{"formula": "Si2H6O2S", "sg": "Cmcm", "xc": "HSE06+BSE", "lowest direct exciton binding energy [eV]": 1.817, "optical gap (lowest bright exciton) [eV]": 2.946, "index of refraction n at a wavelength of 589 nm accounting for electron-hole attraction": 1.855}
{"formula": "β-CuCNS", "sg": "R3m", "case": "under uniaxial strain of -0.8% in the [11-20] direction", "xc": "HSE06+BSE", "lowest direct exciton binding energy [eV]": 0.414, "optical gap (lowest bright exciton) [eV]": 3.282, "index of refraction n at a wavelength of 589 nm accounting for electron-hole attraction": 2.331}
{"formula": "monosilane", "sg": "I-43m", "case": "under an applied pressure of 1 GPa", "xc": "HSE06+BSE", "lowest direct exciton binding energy [eV]": 1.487, "optical gap (lowest bright exciton) [eV]": 6.463, "index of refraction n at a wavelength of 589 nm accounting for electron-hole attraction": 1.858}
{"formula": "AlAg2NaF6", "sg": "Fm-3m", "case": "under an applied pressure of 6 GPa", "xc": "HSE06+BSE", "lowest direct exciton binding energy [eV]": 1.936, "index of refraction n at a wavelength of 589 nm accounting for electron-hole attraction": 1.596}